## ZnTe (F-43m) with Cl on 6.25% of the Te sites (1.1×10²¹ cm⁻³), periodic array of neutral dopants, at the undoped r2SCAN+rVV10 lattice, no spin-orbit coupling
LAK on r2SCAN geometries results
remark: the same calculation in HSE06 missed its lab check; the sampled k-points may miss some valleys
rise of the absorption edge (undoped host with as many electrons in jellium): 0.624 eV
optical effective mass (undoped host with as many electrons in jellium): 0.290 m_e
unscreened plasma energy (undoped host with as many electrons in jellium): 2.30 eV

## cadmium-doped GaAlAs₂ (P-4m2) with [Cd_Ga] = 1.4×10²¹ cm⁻³ (12.5% of that sublattice), chemically ordered alloy, periodic neutral impurities, r2SCAN lattice of the undoped host, spin-orbit coupling neglected
LAK on r2SCAN geometries results
remark: the same calculation in HSE06 missed its lab check
rise of the absorption edge (undoped host with as many holes in rigid bands): 0.330 eV
optical effective mass (undoped host with as many holes in rigid bands): 0.526 m_e
unscreened plasma energy (undoped host with as many holes in rigid bands): 1.89 eV

## Cl-doped cubic ZnS (F-43m) with 6.25% of the S sites substituted (1.6×10²¹ cm⁻³), without spin-orbit coupling, periodic arrangement of neutral dopant atoms, undoped bulk r2SCAN cell dimensions
TASK on r2SCAN geometries results
remark: the same calculation in HSE06 missed its lab check; the sampled k-points may miss some valleys
rise of the absorption edge (undoped host with as many electrons in jellium): 1.027 eV
optical effective mass (undoped host with as many electrons in jellium): 0.485 m_e
unscreened plasma energy (undoped host with as many electrons in jellium): 2.13 eV

## Zn₂SnO₄ (P₄₁₂₂) doped with 3.1×10^21 cm^-3 F on O sites (6.25% substitution), neutral charge state, periodic dopant images, 3 Zn and 1 Sn nearest neighbours, cell held at the pristine r2SCAN lattice, site symmetry 1, SOC neglected
r2SCAN results
remark: the same calculation in HSE06 missed its lab check; another form is close in energy, and other methods may prefer it
rise of the absorption edge (undoped host with as many electrons in rigid bands): 1.912 eV
optical effective mass (undoped host with as many electrons in rigid bands): 0.591 m_e
unscreened plasma energy (undoped host with as many electrons in rigid bands): 2.68 eV

## InAs:Ca (F-43m, N_Ca = 5.6×10²⁰ cm⁻³, 3.12% of In sites), without spin-orbit coupling, r2SCAN+rVV10 cell size and shape kept as before doping, periodically spaced neutral dopants
HSE06 on r2SCAN geometries results
remark: this method missed its lab check
rise of the absorption edge: 0.458 eV
optical effective mass of the holes: 0.506 m_e
unscreened plasma energy: 1.23 eV

## InP (F-43m) with Ca on 6.25% of the In sites (1.2×10²¹ cm⁻³), periodic array of neutral dopants, at the undoped r2SCAN+rVV10 lattice, no spin-orbit coupling
HSE06 on r2SCAN geometries results
remark: this method missed its lab check
rise of the absorption edge (undoped host with as many holes in rigid bands): 0.536 eV
optical effective mass (undoped host with as many holes in rigid bands): 0.522 m_e
unscreened plasma energy (undoped host with as many holes in rigid bands): 1.80 eV

## InGaZnO₄ (space group R3m) doped with 1.4×10²¹ cm⁻³ Ce on 11.1% of the Zn sites, Ga and Zn ordered into separate layers, periodic impurities in the neutral charge state, lattice vectors from r2SCAN before doping, SOC off
r2SCAN results
remark: the same calculation in HSE06 missed its lab check
rise of the absorption edge (undoped host with as many electrons in rigid bands): 1.350 eV
optical effective mass (undoped host with as many electrons in rigid bands): 0.467 m_e
unscreened plasma energy (undoped host with as many electrons in rigid bands): 2.01 eV

## Be-doped GaSb (F-43m, 6.25% of Ga sites substituted, 1.1×10²¹ cm⁻³), without spin-orbit coupling, r2SCAN+rVV10 cell size and shape kept as before doping, periodically spaced neutral dopants
LAK on r2SCAN geometries results
remark: the same calculation in HSE06 missed its lab check
rise of the absorption edge (undoped host with as many holes in rigid bands): 0.706 eV
optical effective mass (undoped host with as many holes in rigid bands): 0.354 m_e
unscreened plasma energy (undoped host with as many holes in rigid bands): 2.07 eV

## InGaZnO₄ (space group R3m) doped with 1.4×10²¹ cm⁻³ Ce on 11.1% of the In sites, Ga and Zn ordered into separate layers, periodic impurities in the neutral charge state, lattice vectors from r2SCAN before doping, SOC off
r2SCAN results
remark: the same calculation in HSE06 missed its lab check; dopant states pin the Fermi level, so the carrier count is an estimate
rise of the absorption edge (undoped host with as many electrons in rigid bands): 0.771 eV
optical effective mass (undoped host with as many electrons in rigid bands): 0.350 m_e
unscreened plasma energy (undoped host with as many electrons in rigid bands): 1.35 eV

## CdTe:Al (F-43m, N_Al = 9.0×10²⁰ cm⁻³, 6.25% of Cd sites), without spin-orbit coupling, r2SCAN+rVV10 cell size and shape kept as before doping, periodically spaced neutral dopants
r2SCAN results
remark: the same calculation in HSE06 missed its lab check
rise of the absorption edge (undoped host with as many electrons in rigid bands): 1.275 eV
optical effective mass (undoped host with as many electrons in rigid bands): 0.368 m_e
unscreened plasma energy (undoped host with as many electrons in rigid bands): 1.84 eV

## wz-CdSe (P6_3mc) with 2.78% I substitution on the Se sublattice, 4.9×10²⁰ cm⁻³, without spin-orbit coupling, r2SCAN+rVV10 cell size and shape kept as before doping, periodically spaced neutral dopants
TASK on r2SCAN geometries results
remark: the same calculation in HSE06 missed its lab check
rise of the absorption edge (undoped host with as many electrons in rigid bands): 1.101 eV
optical effective mass (undoped host with as many electrons in rigid bands): 0.341 m_e
unscreened plasma energy (undoped host with as many electrons in rigid bands): 1.41 eV

## R3m phase of InGaZnO₄ with tungsten impurities occupying 4% of the indium lattice sites (4.9×10²⁰ per cm³), layered crystal, Ga and Zn never sharing a layer, neutral dopant supercell, cell not relaxed after doping (undoped r2SCAN lattice), 3m site, no spin-orbit
r2SCAN results
remark: the same calculation in HSE06 missed its lab check; dopant states pin the Fermi level, so the carrier count is an estimate
rise of the absorption edge (undoped host with as many electrons in rigid bands): 0.666 eV
optical effective mass (undoped host with as many electrons in rigid bands): 0.331 m_e
unscreened plasma energy (undoped host with as many electrons in rigid bands): 1.21 eV